- Cd32O31F (Pm-3m), no spin: r2SCAN+rVV10 volume 13.0 Å³/atom
- RhCaO3 (I4/m): HSE volume 11.5 Å³/atom
- Ba3Ga3Ge2NbO14 (P321): GGA-PBEsol volume 14.5 Å³/atom
- Cd5MnO2H2Cl10 (R-3m): HSE06+D3 volume 20.5 Å³/atom
- NaSb(PO4)2 (C2/m): r²SCAN volume 12.8 Å³/atom
- V3Zr2ScN3 (P4/nmm): r²SCAN volume 12.7 Å³/atom
- ZnBe3Te4 (P3m1): r2SCAN+rVV10 volume 23.8 Å³/atom
- ZrCd (Cmcm): GGA-PBEsol volume 21.7 Å³/atom
- Y2OsRh (Fm-3m): r²SCAN volume 19.8 Å³/atom
- Ti3Al2N2 (R-3m): r2SCAN+rVV10 volume 12.4 Å³/atom
- Sn2SmO3Cl (P4/nmm): r2SCAN+rVV10 volume 17.4 Å³/atom
- Bi2Ti2CsO (P4/mmm): r2SCAN+rVV10 volume 25.9 Å³/atom
- CsBa6TiRu4O18 (P3m1): r2SCAN+rVV10 volume 14.9 Å³/atom
- Ca2Sr3Ba3Na2B6N12 (P-1): HSE volume 15.5 Å³/atom
- W12IrAl7O48 (P1): r²SCAN volume 15.6 Å³/atom
- TaCu7LaBa16Te7O48 (Cmmm): r²SCAN volume 14.0 Å³/atom
- Cd2SiS4 (I-4): r2SCAN+rVV10 volume 22.6 Å³/atom
- Ni4Pd2In2N (P4/mmm): r²SCAN volume 13.0 Å³/atom
- Co2NiSi6 (Immm): r²SCAN volume 12.6 Å³/atom
- InZnBr3 (Pnma): r2SCAN+rVV10 volume 27.0 Å³/atom
- Al2MgGeAs4 (I-42m): r2SCAN+rVV10 volume 23.5 Å³/atom
- HoSbO4 (P-1): r2SCAN+rVV10 volume 12.2 Å³/atom
- Zn8Ta7O24(NSO3) (Pm): r2SCANh volume 13.1 Å³/atom
- Sr7Ge2Te3 (C2/m): r2SCAN+rVV10 volume 38.0 Å³/atom